At the r2SCAN level, Ag3BiS3 (R3c) shows a reciprocal of the direction-averaged inverse hole effective mass of 0.481 mₑ.